r2SCAN+rVV10 predicts that the P21/c monoclinic phase of ZrO2 with Mg dopants at 3.12% of cation sites and charge-neutralizing O vacancies at 1.56% of sites (epitaxially strained to the (001) plane of the polar phase at +1% biaxial strain, in its own lowest-energy orientation, single Zr31MgO63 SQS) has an effective coordination of Mg atoms of 5.7, a mean bond length of magnesium atoms of 2.121 angstrom, an effective coordination of Zr atoms of 6.7, a mean bond length of zirconium atoms of 2.146 angstrom, an effective coordination of O atoms of 3.4 and a mean bond length of oxygen atoms of 2.146 angstrom.